First-principles data

Calculations on SnPbSi2O8 (Cmmm) with PBEsol yield a m<sub>h</sub>* (harmonic average over directions) of 1.430 m₀, a G<sub>VRH</sub> of 106.9 GPa, a modulus of elasticity (Hill average) of 276.5 GPa, an isotropic Poisson ratio (VRH) of 0.293 and a longitudinal acoustic velocity (polycrystalline average) of 7.316 km s⁻¹. With PBEsol, we obtain for Zn<sub>5</sub>Se<sub>2</sub>S<sub>2</sub>Te (Imm2) a m<sub>h</sub>* (harmonic average over directions) of 0.300 m₀, a G<sub>VRH</sub> of 29.73 GPa, a modulus of elasticity (Hill average) of 77.55 GPa, an ω<sub>max</sub>(Γ) of the simulation cell of 319.0 1/cm, an enthalpy of mixing ΔH<sub>mix</sub> from the Imm2 end members Zn<sub>5</sub>Se<sub>4</sub>Te and Zn<sub>5</sub>S<sub>4</sub>Te of 4.029 meV per atom and an isotropic Poisson ratio (VRH) of 0.304. Calculations on BaBTe<sub>3</sub> (P1) with mBEEF yield a m<sub>h</sub>* (harmonic average over directions) of 1.376 m₀. Calculations on GaAl<sub>5</sub>Sb<sub>5</sub>As (Cm) with r2SCAN yield a m<sub>h</sub>* (harmonic average over directions) of 0.189 m₀. With revTPSS, we obtain for Au<sub>3</sub>NbSeS<sub>2</sub>Te (Cm) a m<sub>h</sub>* (harmonic average over directions) of 0.440 m₀. With HLE17, we obtain for NaLi3Sr2Te4 (Cm) a m<sub>h</sub>* (harmonic average over directions) of 0.646 m₀. With PBEsol, we obtain for Na<sub>2</sub>LaO<sub>6</sub>I (R-3) a m<sub>h</sub>* (harmonic average over directions) of 2.000 m₀, a G<sub>VRH</sub> of 49.22 GPa, a modulus of elasticity (Hill average) of 125.5 GPa, a stiffness matrix element C11 of 166.5 GPa and a stiffness matrix element C12 of 57.07 GPa. Calculations on K<sub>2</sub>H<sub>2</sub>SSe (Pm) with PBEsol yield a m<sub>h</sub>* (harmonic average over directions) of 0.862 m₀, a G<sub>VRH</sub> of 4.90 GPa, a modulus of elasticity (Hill average) of 13.23 GPa, an isotropic Poisson ratio (VRH) of 0.349 and a longitudinal acoustic velocity (polycrystalline average) of 3.070 km s⁻¹. With vdW-DF2, we obtain for KSrP (F-43m) (remark: doubtful) a m<sub>h</sub>* (harmonic average over directions) of 1.401 m₀. With TASK, we obtain for K<sub>2</sub>AgI<sub>2</sub>Br (Immm) a m<sub>h</sub>* (harmonic average over directions) of 1.173 m₀. Calculations on BaSrLaNbO<sub>6</sub> (Cm) with HSE06 (remark: doubtful) yield a m<sub>h</sub>* (harmonic average over directions) of 2.899 m₀. With r2SCAN, we obtain for Al<sub>6</sub>BP<sub>7</sub> (R3m) a m<sub>h</sub>* (harmonic average over directions) of 0.382 m₀.